Formula & Space group & Case & Method & Remark & Result \\
\hline
YSi & Cmcm & interstitial N next to a vacancy of Y, in a hole beside the vacant site & LAK + defect scattering theory & not checked against measurements; probably only metastable against splitting into two defects & Δρ$_{0}$,avg/c in the dilute limit 81.4 μΩ cm per at.% \\
(100)-oriented Si$_{0.5}$Ge$_{0.5}$ with a 2×1 surface whose dimer atoms each carry one H & - & etch step (*Ge)SiH3 + *Ge-H → *Ge + *Ge + SiH4(g) (SiH4 leaving, with a neighbour's H; once the site has reacted with 2 H2), at the silicon atom originally bound to hydrogen at 1.48, 1.48 and 1.49 Å and to germanium at 2.39 Å, with the 2.39 Å bond being cleaved, 1.22 nm² slab model & transition-state theory on rev-vdW-DF2//r²SCAN+rVV10 & r2SCAN+rVV10 missed its lab check on barriers; one random arrangement of the alloy & lg(k/s⁻¹) for surmounting the energy barrier at 25 °C -6.6; lg(k/s⁻¹) for surmounting the energy barrier at 250 °C 2.2; lg(k/s⁻¹) for surmounting the energy barrier at 600 °C 7.0 \\
Re & P63/mmc & dissolved Pt & RPBE on r²SCAN geometries & the same calculation in r2SCAN missed its lab check on differences between solutes & equilibrium activation energy for diffusion by the vacancy mechanism, relative to its most stable site 5.08 eV \\
4H-SiC & P63mc & Mo on Si's site, 4H polytype, charge +1, spin 1/2, on the quasi-cubic site of Si, about Cs symmetry, nucleus: Si with 4 C at 1.87 to 1.90 Å, 3.08 Å from the atom with the most spin, mean of 2 alike & PBEsol on HSE06 geometries & a mean over unlike nuclei or directions & integrated spin magnetization in the atom's Voronoi volume 0.016 electrons \\
V_O with NH added near the interface of m-HfO$_{2}$(001) on a-SiO$_{2}$ & - & at a depth of 0.2 Å in monoclinic HfO$_{2}$ from interface 1 & r2SCAN & one site in one model; shallow levels aren't counted & stable charge q for E$_{F}$ at the VBM of monoclinic HfO$_{2}$ 1 e; stable charge with the Fermi level at the CBM of monoclinic HfO$_{2}$ 0.00 e \\
Cu on the Si site at the (114)[1-10] symmetric tilt grain boundary in C11b WSi$_{2}$ & - & Si substitutional site, 1.7 Å off the boundary plane, 1 solute/0.82 nm² & r2SCAN & not checked against measurements & impurity segregation energy with respect to a substitutional lattice site in bulk WSi$_{2}$ (negative if bound) -0.52 eV \\
In-Ga-Zn oxide (amorphous, 3:1:1 metal atomic ratio) & - & O atom (bonded to 3 In and 1 Ga; 3.30 Å from the defect) at an O vacancy (charge +2; the missing O was bonded to 2 In and 1 Ga; nearest metals Ga at 2.1 Å, In at 2.2 Å, In at 2.3 Å, In at 3.1 Å and Zn at 3.4 Å) & r2SCAN & such values missed their lab check; a learned potential made the glass & C_Q(¹⁷O) 2.88 MHz; η$_{Q}$ 0.46 \\
wurtzite AlN & P63mc & Mn on Al's site, charge +1, spin 3/2, about Cs symmetry, nucleus: Al with 4 N at 1.87 to 1.94 Å, 3.05 Å from the atom with the most spin, mean of 2 alike & DD-PBE0 on HSE06 geometries & - & quadrupole coupling constant C$_{Q}$(²⁷Al) 5.89 MHz; integrated spin magnetization in the atom's Voronoi volume 0.004 electrons \\
pristine W(110) slab & - & gain peak (mostly the C-O stretch of O bonded to C and two W) in the infrared difference spectrum (after less before, reacting groups only, field normal to the surface, 20 cm-1 line width) of the step Mo(CO)6 → Mo(CO)5* + CO*, cell area 1.1 nm² & r²SCAN+rVV10 & not checked against measurements; the product may have lower forms & gain in integrated IR intensity per cell, taken as that of one line of matching height 7.8 km/mol \\
amorphous In-Ga-Zn oxide (In:Ga:Zn = 1:3:6) & - & Zn atom (bonded to 3 O; 3.34 Å from the defect) at an O vacancy with one H 2.9 Å away (charge -1; as H on metal; the missing O was bonded to 1 Ga and 2 Zn; the metals nearest to the vacant site are Ga at 1.5 Å, Zn at 1.7 Å, Zn at 1.8 Å, Zn at 2.7 Å and Ga at 3.3 Å) & HSE06 on r²SCAN geometries & such values missed their lab check; a learned potential made the glass; metals trap two of the electrons, and in HSE06 such forms are almost never as stable as charge +1 & ⁶⁷Zn quadrupole coupling C_Q (eQV_zz/h) 56.9 MHz \\
initially bare Cu(111), after adding 9.1 Cl per nm² & - & one impact of a neutral 15 eV Ar atom, incident along the normal, aimed at a point 0.1 Å from the highest Cu atom, on a line that passes 1.83 Å from Cl 1.6 Å above the top and 1.97 Å from Cl 1.6 Å above the top, slab at 0 K, depths below the host's highest atom, negative above it & r²SCAN molecular dynamics & one trajectory, not a mean & instantaneous projectile kinetic energy (t = 1.3 fs) 15.02 eV; instantaneous projectile kinetic energy (t = 8.9 fs) 14.87 eV; instantaneous projectile kinetic energy (t = 16.7 fs) 13.87 eV; instantaneous projectile kinetic energy (t = 25 fs) 10.18 eV; instantaneous projectile kinetic energy (t = 31 fs) 6.44 eV; instantaneous projectile kinetic energy (t = 38.9 fs) 2.80 eV \\
amorphous In-Ga-Zn oxide (In:Ga:Zn = 2:3:1) & - & Ga atom (neighbours O at 1.91, 1.94, 1.95 and 2.01 Å; H at 1.65 Å; nearest metal In at 2.87 Å; 1.65 Å from the defect) at an O vacancy with one H 2.0 Å away (charge -1; as H on metal; the missing O was bonded to 1 In and 2 Ga; the metals nearest to the vacant site are In at 1.5 Å, Ga at 2.0 Å, Ga at 2.6 Å, Zn at 3.3 Å and Ga at 3.4 Å) & r2SCAN & not checked against measurements; a learned potential made the glass; it may ionize in a larger cell; metals trap two of the electrons, and in HSE06 such forms are almost never as stable as charge +1; without the cell's charged background, about 0.2 eV higher per unit of positive charge; with the core hole its sign may differ & ΔE$_{B}$(Ga 1s, initial state) with respect to the pristine-film Ga average -0.21 eV; initial-state gallium 1s core-electron binding energy minus that of the same atom without the defect 0.26 eV \\
the reaction Ir(CH2CHCH2)(CO)3* + O* → Ir(CH2CHCH)(CO)3* + OH* on Ir(211) precovered with 7.7 O per nm² & - & 1.82 nm² cell & optB88-vdW//rev-vdW-DF2 & the same calculation in rev-vdW-DF2 missed its lab check on clean surfaces' barriers; only an estimate, as no saddle converged; the clean surface's cell may differ in width & ΔE$_{a}$,app (covered − clean), with gas-phase reference states 2.09 eV \\
InGaZnO$_{4}$ (amorphous, low density, 5.53 g/cm³) & - & O atom (bonded to 3 In and 1 Zn; 3.99 Å from the defect) at an O vacancy with one H 4.3 Å away (charge +1; as H on metal; the missing O was bonded to 3 Ga and 1 Zn; the metals nearest to the vacant site are Ga at 2.1 Å, Zn at 2.2 Å, Ga at 2.4 Å, Ga at 2.5 Å and Ga at 3.1 Å) & LAK on r²SCAN geometries & such values missed their lab check; a learned potential made the glass; the structure isn't a minimum in HSE06 & C_Q(¹⁷O) -2.39 MHz \\
rutile SnO2 & P42/mnm & Y on Sn's site, charge 0, spin 1/2, about Cs symmetry, nucleus: Sn with 6 O at 2.03 to 2.08 Å, 4.96 Å from the atom with the most spin, mean of 2 alike & PBEsol on HSE06 geometries & - & integrated spin magnetization in the atom's Voronoi volume -0.001 electrons \\
m-HfO$_{2}$ & - & Mg$_{\mathrm{Hf}}$–W$_{\mathrm{Hf}}$ center, charge +1, spin 1/2, about C1 symmetry, nucleus: Mg with 7 O at 2.01 to 2.41 Å, part of the defect, 2.16 Å from the atom with the most spin & HSE06 & this charge is never the stable one; the isotropic part lacks core polarization & smallest-magnitude principal value of the ²⁵Mg hyperfine tensor 1.66 MHz; ²⁵Mg HFC principal component A$_{ii}$ (middle in magnitude) 2.40 MHz; principal value of A(²⁵Mg) with the greatest magnitude 2.44 MHz \\